Computed values

Ag5Zn3 [P4/mmm] was studied in PET-MAD-S 1.6 (machine-learned potential), where its lowest optical phonon frequency at Γ (imaginary shown as negative) equals 42.80 1/cm.
IrLa4O7 [C2/m, No. 12] was studied in r2SCAN+rVV10, where its electronic density of states near the Fermi level (within about 0.4 eV) equals 0.214 states/eV per atom.
AsBaCuF [P4/nmm, No. 129] was studied in PET-MAD-S 1.6 (machine-learned potential), where its lowest optical phonon frequency at Γ (imaginary shown as negative) equals -54.75 1/cm.
Within r2SCAN meta-GGA, GaNi4SbZr2 [P-3m1, No. 164] (+2% uniaxial strain along [1-100]) is found to have a calculated band gap of 0.00 eV.
Within r2SCAN meta-GGA, CoMn2NbO6 [P1, No. 1] is found to have an orientationally averaged effective hole mass (harmonic average) of 2.910 m₀, a VRH shear modulus G of 54.08 GPa, a VRH Young's modulus of 145.7 GPa, a highest spin moment of any atom of 4.201 Bohr magnetons, a Poisson's ratio from the Hill-averaged bulk and shear moduli of 0.347 and a longitudinal sound velocity vl (polycrystalline) of 6.514 km s⁻¹.
Within rSCAN, CTe2 [Pbcn, No. 60] (at 0.5 GPa) (remark: doubtful) is found to have an effective mass of electrons of 0.60 m₀.
Within r2SCAN meta-GGA, Hf3Cr2C4N [R3m] (remark: doubtful) is found to have a formation energy from the elements of -0.78 eV per atom.
C2H8N2 [P21/c, No. 14] (at 3 GPa) was studied in rVV10 (remark: doubtful), where its orientationally averaged effective hole mass (harmonic average) equals 1.045 m₀.